{"formula": "Zr4Fe4AlGa", "sg": "C2/m", "xc": "r2SCAN meta-GGA", "mean distance from Al to its 4 nearest neighbours [Å]": 2.544, "mean distance from Ga to its 4 nearest neighbours [Å]": 2.535}